formula & symmetry & system & theory & remark & result \\
\hline
cubic BAs & - & Ta$_{i}$ & HSE06 & a lower state may be missing; spin-orbit coupling matters here, and is left out; less sure for a partly filled d or f shell; a charge may not be stable; this method missed its lab check & trap level E$_{t}$ − E$_{v}$ (+1/+2) 0.07 eV; trap depth E$_{c}$ − E$_{t}$ (+1/+2) 1.76 eV \\
ordered Hf$_{0.5}$Zr$_{0.5}$O$_{2}$ & #7 & (V$_{O}$ + V$_{O}$) complex, an ordered alloy, in its lowest form at each charge & HSE06 & its two charges lie on unlike sites or axes; not checked against measurements & trap level E$_{t}$ − E$_{v}$ (0/+1) 3.91 eV; linear pressure coefficient of ε(+1/0) − E$_{VBM}$ -5 meV/GPa; pressure coefficient of E$_{C}$ − ε(+1/0) 16 meV/GPa \\
molybdenite (MoS$_{2}$) & #194 & Br$_{S}$ & DD-RSH-CAM & a charge may not be stable; this method missed its lab check & trap level E$_{t}$ − E$_{v}$ (-1/0) 1.36 eV; trap depth E$_{c}$ − E$_{t}$ (-1/0) 0.10 eV \\
tetragonal perovskite TiPbO$_{3}$ & - & Mo$_{i}$ & DD-RSH-CAM & a lower state may be missing; less sure for a partly filled d or f shell; this method missed its lab check & trap level E$_{t}$ − E$_{v}$ (+4/+5) 1.06 eV; trap depth E$_{c}$ − E$_{t}$ (+4/+5) 2.82 eV; trap level E$_{t}$ − E$_{v}$ (+2/+4) 1.97 eV; trap depth E$_{c}$ − E$_{t}$ (+2/+4) 1.91 eV \\
zinc-blende ZnSe & #216 & Si$_{Se}$ & DD-RSH-CAM & - & trap level E$_{t}$ − E$_{v}$ (0/+2) 0.85 eV; trap depth E$_{c}$ − E$_{t}$ (0/+2) 2.23 eV; trap level E$_{t}$ − E$_{v}$ (-1/0) 1.69 eV; trap depth E$_{c}$ − E$_{t}$ (-1/0) 1.39 eV; trap level E$_{t}$ − E$_{v}$ (-2/-1) 2.35 eV; trap depth E$_{c}$ − E$_{t}$ (-2/-1) 0.73 eV \\
monoclinic ZrO$_{2}$ & #14 & Ce$_{Zr}$ & r²SCAN with HSE06 band edges & less sure for a partly filled d or f shell; the carriers may be the host's own; a charge may not be stable; the host's gap may be too narrow; not checked against measurements & trap level E$_{t}$ − E$_{v}$ (0/+2) 0.45 eV; trap depth E$_{c}$ − E$_{t}$ (0/+2) 4.75 eV \\
free-standing puckered GeS ML with C at one S site & - & - & HSE06 & a charge is only barely stable; such values missed their lab check & trap level E$_{t}$ − E$_{v}$ (0/+1) 0.01 eV; trap depth E$_{c}$ − E$_{t}$ (0/+1) 2.44 eV; CTL (+1/0) w.r.t. vacuum -5.58 eV \\
HfO$_{2}$ & #137 & Fe$_{i}$ & r²SCAN with HSE06 band edges & a lower state may be missing; less sure for a partly filled d or f shell; an unsure finite-size correction; the host's gap may be too narrow & trap level E$_{t}$ − E$_{v}$ (+4/+6) 1.73 eV; trap depth E$_{c}$ − E$_{t}$ (+4/+6) 4.64 eV \\
alpha-quartz SiO$_{2}$ & - & K$_{i}$, net spin 0 μB at charge +1 and 1 μB at charge 0 & HSE06 & one charge is never the lowest (negative U) & trap level E$_{t}$ − E$_{v}$ (0/+1) 7.48 eV; trap depth E$_{c}$ − E$_{t}$ (0/+1) 0.34 eV \\
monoclinic Ga$_{2}$O$_{3}$ & - & N$_{O}$, on the O site with 3 Ga neighbours at a mean 1.87 Å, net spin 0 μB at charge +1 and 1 μB at charge 0 & r2SCAN & this method missed its lab check & trap level E$_{t}$ − E$_{v}$ (0/+1) 0.54 eV; trap depth E$_{c}$ − E$_{t}$ (0/+1) 2.48 eV \\
bixbyite In$_{2}$O$_{3}$ & #206 & As$_{i}$ & HSE06 & a lower state may be missing; an unsure finite-size correction; the host's gap may be too narrow; this method missed its lab check & trap level E$_{t}$ − E$_{v}$ (+3/+5) 0.84 eV; trap depth E$_{c}$ − E$_{t}$ (+3/+5) 1.77 eV \\
β-Si3N4 & P63/m & Mg on Si's site next to a vacancy of N, in its lowest form at each charge & DD-r²SCAN & not checked against measurements & trap level E$_{t}$ − E$_{v}$ (-1/+1) 1.81 eV; linear pressure coefficient of ε(+1/-1) − E$_{VBM}$ -23 meV/GPa; pressure coefficient of E$_{C}$ − ε(+1/-1) 37 meV/GPa \\
interstitial Ti inside the layer in free-standing monolayer 2H-MoTe2 & - & - & r²SCAN+rVV10 & such values missed their lab check & trap level E$_{t}$ − E$_{v}$ (-2/-1) 1.62 eV; trap depth E$_{c}$ − E$_{t}$ (-2/-1) -0.45 eV; CTL (-1/-2) w.r.t. vacuum -3.46 eV \\
YAG (Y3Al5O12) & Ia-3d & Ta on Al's site, on the 16a site with 6 O neighbours at a mean 1.92 Å & G0W0@r²SCAN + r²SCAN relaxation energies & spin-orbit coupling matters here, and is left out; less sure for a partly filled d or f shell; the host's gap may be too narrow; not converged with the cell's size; not checked against measurements & trap level E$_{t}$ − E$_{v}$ (+1/+2) 5.18 eV \\
cubic diamond (C) & - & Ti$_{i}$ & DD-RSH-CAM & a lower state may be missing; not converged with the cell's size; less sure for a partly filled d or f shell; a charge may not be stable; this method missed its lab check & trap level E$_{t}$ − E$_{v}$ (-1/0) 4.15 eV; trap depth E$_{c}$ − E$_{t}$ (-1/0) 1.41 eV; trap level E$_{t}$ − E$_{v}$ (-2/-1) 4.37 eV; trap depth E$_{c}$ − E$_{t}$ (-2/-1) 1.19 eV \\
ordered Mg$_{0.125}$Zn$_{0.875}$Se & #216 & Ti$_{Mg}$, an ordered alloy & G0W0@r²SCAN + r²SCAN relaxation energies & less sure for a partly filled d or f shell; the host's gap may be too narrow; not converged with the cell's size; not checked against measurements & trap level E$_{t}$ − E$_{v}$ (+1/+2) 1.06 eV \\